Computed values

When Sn on Hf's site next to interstitial H in monoclinic HfO2 (P21/c) (net spin 0 μB at charge +1 and 1 μB at charge 0) is calculated with r²SCAN (remark: one charge is never the lowest (negative U)), the ΔQ (+1/0) is 1.98 amu^½ Å and the maximum atomic displacement between charge states +1 and 0 is 0.16 angstrom.
When Sn_{Ga}-V_{O} in beta-Ga2O3 (C2/m) (on an Ga site with 6 O neighbours (mean 2.00 Å) and an O site with 4 Ga neighbours (mean 2.01 Å), total moment 1 μB at q = +2 and 0 μB at q = +1, metastable geometry at q = +2 and +1) is calculated with HSE (remark: one charge is never the lowest (negative U); the pair isn't bound at some charges), the ΔQ (+2/+1) is 4.24 amu^½ Å and the maximum atomic displacement between charge states +2 and +1 is 0.34 angstrom.